Calculated properties

TiW2O8 in P-3m1 was studied in r2SCAN+D3(BJ), where its E_form equals -2.51 eV atom⁻¹.
Within PET-MAD-S 1.6+D3(BJ) (machine-learned potential), Ir4SeS3F4 in R3m is found to have a volume per atom of 16.5 Å³/atom.
RbBrF2 in P6_3/mmc, No. 194 was studied in revTPSS, where its electron band mass equals 1.16 m₀.
AcLi2BS4 in I-42m, No. 121 was studied in r2SCAN+D3(BJ)-ATM, where its volume per atom equals 18.7 Å³/atom.
Cu2Ni3Co in P3m1, No. 156 was studied in GGA-PBEsol (remark: without LO-TO splitting), where its highest-frequency Γ mode without LO–TO splitting equals 302 cm⁻¹.
TlGaPBi in Cc, No. 9 was studied in MACE-MPA-0 (machine-learned potential) (remark: without LO-TO splitting), where its highest-frequency Γ mode without LO–TO splitting equals 305 cm⁻¹.
Within WC, Te in R-3, No. 148 (remark: doubtful: it relaxed to a cell whose proportions differ from the given one's by over 8%) is found to have a min. optical phonon freq. at Γ (imag. as negative) of 67.35 cm⁻¹.
Within SevenNet-l3i5 (machine-learned potential), In2Ba2O5 in C2/m, No. 12 is found to have an E_form of -2.00 eV atom⁻¹.
Within WC, InAg2 in Cmcm, No. 63 ((001) in-plane biaxial strain of +1.5%) is found to have a density of states N(E) averaged over approximately EF ± 0.2 eV of 0.269 states/eV per atom.
Within PBEsol+U, LiNbO3-type TiMgO3 (-1% strain applied along the [0001] axis) is found to have a computed band gap of 3.73 eV. Experimentally, unstrained TiMgO3 (R-3) has a band gap of 3.7 eV (298 K).
Within evGW0@r2SCAN, Rb3NbSeTe3 in R3m (+1.2% biaxial strain in the (0001) plane) is found to have a computed smallest valence-to-conduction band gap at the same k-point of 2.960 eV.
Within GGA-PBEsol, SnSiC in P-3m1 (-1.5% uniaxial strain along [1-100]) is found to have a density of states N(E) averaged over approximately EF ± 0.2 eV of 0.136 states/eV per atom, an energy relative to the unstrained structure of 2.104 meV/atom and an applied uniaxial stress (σ > 0 for tension) of -2.554 GPa.
CuLiAuPSe4 in I-4, No. 82 was studied in HSE (remark: doubtful: the cell and its end members may not have kept one structure), where its ΔE_mix vs. I-42m AuCu2PSe4 and I-42m AuLi2PSe4 equals 0.401 meV/atom.
MgTl2SiS4 in I-42m, No. 121 was studied in HSE, where its computed smallest valence-to-conduction band gap at the same k-point equals 1.584 eV.
ordered Hg0.75Mg0.25S in P-43m, No. 215 was studied in PET-OMAD-S (machine-learned potential), where its bulk modulus K equals 58 GPa.
Within PBE0-1/3, BeCN2 in I-4m2, No. 119 (pressure: 10 GPa) is found to have a computed smallest valence-to-conduction band gap at the same k-point of 6.724 eV.
Ru2WNbTa2 in Cmmm, No. 65 (pressure: 15 GPa) was studied in r²SCAN, where its maximum first-shell bond length around tantalum equals 2.699 Å and its volumetric strain equals -5.038 %.
CaCuCN in P4/nmm was studied in DFT-LDA (remark: doubtful: it includes the strain energy of another functional's geometry), where its E_form equals -0.45 eV atom⁻¹.
stannite CdCu2GeS4 was studied in vdW-DF3-opt1, where its computed band gap equals 0.28 eV. Measurements on CdCu2GeS4 (orthorhombic, Pmn21) find a band gap of 2.05 eV.
Within GGA-PBEsol, Pd4Ni in Immm (on the lattice of Rh4Ni) (remark: without LO-TO splitting) is found to have a highest-frequency Γ mode without LO–TO splitting of 261 cm⁻¹.
c-BN (+1.2% strain applied along the [001] axis) was studied in r²SCAN, where its computed band gap equals 4.84 eV. Experiment gives unstrained BN (zinc blende, F-43m) a band gap of 6.1 eV (indirect).
Within HSE12, GeGa2O4 in Ama2, No. 40 (+2% (010) biaxial strain, out-of-plane dimension fixed) is found to have a computed band gap of 4.90 eV.
Within PET-OMat-S (machine-learned potential), ordered Mg0.5Zn0.5O in P-4m2, No. 115 ((001) in-plane biaxial strain of +2%) is found to have a lattice thermal conductivity (κxx + κyy + κzz)/3 at 300 K of 27.03 W/m·K, a 300 K lattice thermal conductivity (LTC) transverse to the c axis of 30.87 W/m·K, a lattice thermal conductivity in the c direction at 300 K of 19.35 W/m·K and an isotopically pure lattice thermal conductivity κ_pure at 300 K, averaged over x, y and z of 28.64 W/m·K.
Within GGA-PBEsol, Ti3Co2Cu in P4/mmm (+1.5% biaxial strain in the (001) plane) is found to have a density of states N(E) averaged over approximately EF ± 0.2 eV of 1.118 states/eV per atom, a spin polarization near the Fermi level of -0.26 %, a largest on-site spin moment of 0.241 Bohr magnetons, an energy relative to the unstrained structure of 2.853 meV/atom and an average in-plane normal stress (+ tensile, − compressive) of 2.383 GPa.